Calculated properties

r²SCAN+U run on CuFe₃O₆ (copper iron oxide) in No. 206, (100) facet finished: surface energy = 1.6 J/m²
r2SCAN run on KCo₃Ru₄O₁₂ (potassium cobalt ruthenium oxide) in No. 204, (100) facet finished: surface energy = 1.5 J/m²
r²SCAN+rVV10 run on Ca₅P₃ (calcium phosphide) in No. 12, (131) facet finished: surface energy = 0.9 J/m²
r²SCAN+rVV10 run on BaSe₂S(130) surface in No. 35 finished: surface energy = 0.6 J/m²
r2SCAN run on MnV₅N₃ (manganese vanadium nitride) in No. 8, (20-1) facet finished: surface energy = 2.1 J/m²
r2SCAN run on L21 Pd₂TiIn(211) surface finished: surface energy = 1.6 J/m²
r²SCAN+rVV10 run on Ti2MnNiSi2 in Pmn21, (102) surface finished: surface energy = 2.6 J/m²
r2SCAN run on CeMnFeB₆ (cerium manganese iron boride) in No. 12, (011) facet finished: surface energy = 2.1 J/m²